Simulation summary

PET-OMat-S (machine-learned potential) gives Co$_2$FeNi$_2$ in I4mm a Voigt–Reuss–Hill shear modulus of 85.18 GPa, a Young's modulus (Voigt–Reuss–Hill average) of 218.4 GPa, an elastic stiffness coefficient c$_{11}$ of 319.1 GPa, an elastic stiffness coefficient c$_{12}$ of 47.00 GPa, an elastic stiffness coefficient c$_{13}$ of 131.3 GPa and an elastic stiffness coefficient c$_{33}$ of 247.6 GPa.
r²SCAN gives CaP$_2$Zr(11$\bar{2}$0) surface in R3m (7.6 Å film) a surface energy of 1.1 J m-2.
TASK predicts that Bi$_2$GaHf$_6$(10$\bar{1}$0) surface in P$\bar{6}$2m (19.7 Å film) has a work function of 3.4 eV.
HSE gives AsCuMg in P3m1 (remark: doubtful: it includes the strain energy of another functional's geometry) a formation energy from the elements of -0.4 eV atom⁻¹.
HSE predicts that Zr4Sb2AsP in P-3m1 has a computed band gap of 0.0 eV.
LDA gives Na substituting for Sn in LiNbO3-type ZnSnO3 in R3c (25% Na) a net spin magnetic moment per cell of 3 μB and a highest spin moment of any atom of 0.389 μB.
r²SCAN+D3(BJ)-ATM+SOC gives beta-MoSi$_2$ a computed occupied-unoccupied gap of 0.149 eV.
AM05 gives Ru5GeSi4 in P4/mmm a computed band gap of 0.0 eV.
r²SCAN predicts that CdHgSSe(11$\bar{2}$0) surface in P3m1 (8.5 Å film) has a CBM depth below vacuum of 4.4 eV.
SCAN+rVV10 gives the neutral tellurium vacancy (next to 3 Mg and 1 Zn) in MgS$_3$Te$_2$Zn$_4$ in Cm (30-atom cell, from the pure elements) (remark: doubtful: it includes the strain energy of another functional's geometry) a ΔE$_f$ of 2.1 eV.
HSE gives the neutral gold vacancy (10-fold site) in Au$_5$BiMg in P4/mmm (28-atom cell) a density of states N(E) averaged over approximately E$_F$ ± 0.4 eV of 0.330 states/eV per atom.
TM gives the neutral platinum vacancy (site 3 of 5) in AgPt$_{12}$Zn$_3$ in P4/mmm (32-atom cell) a density of states N(E) averaged over approximately E$_F$ ± 0.4 eV of 0.774 states/eV per atom.
r²SCAN predicts that the neutral tin vacancy (site 2 of 2) in PtS$_{10}$Sn$_4$ in P$\bar{3}$m1 (45-atom cell, from the pure elements) (remark: doubtful: it includes the strain energy of another functional's geometry) has a ΔE$_f$ of 3.5 eV.
HSE gives CoFe$_4$Ga in P4/mmm a magnetic moment of 2.2 μ_B/atom.
rVV10 predicts that a two-dimensional structure of GaNi$_3$Te$_2$ in P6$_3$/mmc (2 layers) has a computed band gap of 0.0 eV.
r²SCAN predicts that CaSb$_7$Te$_6$ in Pm (close pair) has a d$_{min}$(Ca–Ca) of 4.312 Å.
GAM predicts that CoPt$_2$(110) surface in I4/mmm (5.7 Å film) has a work function of 5.0 eV.
GGA-PBEsol predicts that a zirconium atom occupying a tantalum lattice site (site 2 of 3) in Al$_2$C$_4$Ta$_5$Ti in P$\bar{3}$m1 (1 in 20) has a ΔE$_{sub}$ of -0.3 eV.
GAM gives a two-dimensional structure of PbSSeSn in Pm (1 layer) (remark: doubtful: it includes the strain energy of another functional's geometry) a formation energy from the elements of -0.3 eV atom⁻¹.
optPBE-vdW predicts that Nb substituting for Ta in Hf2Ta2CN3 in P-3m1 (1 in 8) has a ΔE$_{sub}$ of -0.1 eV.
GGA-PBEsol gives HfNbTa(11$\bar{2}$0) surface in P3m1 (9.4 Å film) a surface energy of 2.2 J m-2.
GAM gives the neutral magnesium vacancy (site 4 of 4) in In$_2$Mg$_9$Sn in P4/mmm (24-atom cell, from the pure elements) a ΔE$_f$ of 1.4 eV.
PET-OMAD-S (machine-learned potential) predicts that Ca$_3$Cu$_3$Ga$_6$Si$_2$Sn in C2 has a S-wave velocity of the polycrystalline material of 2.158 km/s and a θ$_D$ from the mean sound velocity of 273.3 K.
optB88-vdW gives CrLa$_2$O$_6$ in C2/c (remark: doubtful: it includes the strain energy of another functional's geometry) a formation energy from the elements of -3.1 eV atom⁻¹.
HSE gives GaAlInN3 in Cc (remark: doubtful: it includes the strain energy of another functional's geometry) an alloy formation enthalpy from the Cc parent compounds GaAl$_2$N$_3$ and GaIn$_2$N$_3$ of 16.93 meV per atom.
PET-OMAD-S (machine-learned potential) gives AuPt$_4$Zn$_3$ in Fmm2 an incompressibility of 190 GPa.
r²SCAN predicts that a gallium atom occupying an aluminum lattice site in Ag$_6$Al$_2$La in P4/mmm (1 in 8) has a ΔE$_{sub}$ of -0.2 eV.
HSE06+D3(BJ) gives PbS$_2$Zn in P3m1 a computed maximum gap around the Fermi energy of 0.842 eV and a computed occupied-unoccupied gap of 0.842 eV.
r²SCAN+rVV10 predicts that Br$_2$Pb$_2$S in Cmcm has a computed E$_g$ (direct) of 2.206 eV.
r²SCAN predicts that HfO$_3$Pb(010) surface in P2$_1$/m (6.9 Å film) has a surface energy of 0.9 J m-2.
r²SCAN+rVV10 predicts that the neutral indium vacancy (11-fold site) in CoIn$_5$Sc in P4/mmm (28-atom cell) has a density of states N(E) averaged over approximately E$_F$ ± 0.4 eV of 0.446 states/eV per atom.
HSE predicts that a lead atom occupying a silicon lattice site (next to 4 Si) in ordered Si$_{0.5}$Sn$_{0.5}$ in I$\bar{4}$ (1 in 15) has a computed maximum gap around the Fermi energy of 0.898 eV and a computed occupied-unoccupied gap of 0.898 eV.